DFT results

DFT (LDA) predicts that a bilayer of WSSe (S-W-Se from the bottom) on WSSe (Se-W-S from the bottom) sliding from AbA BcB to AbA CaC stacking (under a vertical pressure of 1 GPa, sites lettered from the bottom, anions in capitals) (remark: the same calculation in r2SCAN+rVV10 missed its lab check) has a width of a shear domain wall (Frenkel-Kontorova model) of 3.23 nm.